{"formula": "(112̄0) Ga₂PBi surface", "sg": "R3m, No. 160", "case": "4.2 Å thick film", "xc": "MACE-MPA-0 (machine-learned potential)", "surface energy [J/m²]": 0.32}
{"formula": "(110) zinc-blende gallium phosphide surface", "sg": "F4̄3m, No. 216", "case": "7.7 Å thick film", "xc": "PET-OMat-S (machine-learned potential)", "surface energy [J/m²]": 0.74, "experiment": "surface energy = 0.94 J/m² ((110) face, fracture energy, fracture experiments)"}
{"formula": "(112̄0) CdZnSSe surface", "sg": "R3m, No. 160", "case": "8.1 Å thick film", "xc": "PW91", "remark": "doubtful: it includes the strain energy of another functional's geometry", "surface energy [J/m²]": 0.31}
{"formula": "(010) TaNbCN surface", "sg": "Cm, No. 8", "case": "6.0 Å thick film", "xc": "DFT-r2SCAN", "remark": "doubtful: it includes the strain energy of another functional's geometry", "surface energy [J/m²]": 2.91}